DFT results

PdPtNi2Si4 (P1), P1 order with 67% unlike pairs
functional: DFT (PBEsol)
E_form: -0.63 eV atom⁻¹

C18H4Cl4N4S4 (P-1)
functional: rVV10
E_form: 0.00 eV atom⁻¹

As1 F4 Rb1 (C2)
functional: DFT (PBEsol)
E_form: -2.42 eV atom⁻¹

sodium lithium manganese sulfide (NaLiMnS2) (Cm)
functional: r2SCAN+rVV10
E_form: -1.38 eV atom⁻¹

HfPdMn intermetallic (I4mm)
functional: PET-OMat-S (machine-learned potential)
remark: not the ground state
E_form: -0.32 eV atom⁻¹

HfAu4Cd intermetallic (C2/m)
functional: HSE06 hybrid DFT
E_form: -0.39 eV atom⁻¹

Ti3Ru2Al intermetallic (P4/mmm)
functional: vdW-DF-cx
remark: doubtful: it includes the strain energy of another functional's geometry
E_form: -0.60 eV atom⁻¹

Ti2TaIr intermetallic (P4/mmm)
functional: PET-MAD-S 1.6 (machine-learned potential)
E_form: -0.54 eV atom⁻¹

CoPt2Cu intermetallic (P4/mmm)
functional: BEEF-vdW
E_form: -0.12 eV atom⁻¹

Ti3Pt2NiSi3 (Cm)
functional: SevenNet-l3i5 (machine-learned potential)
E_form: -0.91 eV atom⁻¹

SrCuAs (P63/mmc)
functional: r2SCAN meta-GGA
E_form: -0.95 eV atom⁻¹

barium strontium silver arsenide (BaSrAgAs) (F-43m)
functional: AM05
E_form: -0.76 eV atom⁻¹